DFT results

1. orthorhombic SrZn2O3 (Immm, orthorhombic): SevenNet-0 (machine-learned potential) V/N 12.8 Å3/atom